Formula, Space group, Case, Functional, Result
rock-salt cadmium oxide, -, -1.5% biaxial strain in the (110) plane, mBEEF, strain energy 4.126 meV atom⁻¹; ⟨σ_∥⟩ (tension positive) -3.196 GPa
Al3AsSb2, "I-4m2, no. 119", -1.5% uniaxial strain along [001], DFT-PBEsol, "strain energy 1.080 meV atom⁻¹; σ (uniaxial, tension positive) -0.817 GPa"
Cs2HgClBr3, Immm, +1% biaxial strain in the (100) plane, DFT-r2SCAN, strain energy 0.741 meV atom⁻¹; ⟨σ_∥⟩ (tension positive) 0.297 GPa
Bi4SOSe2Cl4, "Cm, no. 8", +4.5% uniaxial strain along [001], r²SCAN+D3(BJ), "strain energy 3.415 meV atom⁻¹; σ (uniaxial, tension positive) 0.914 GPa"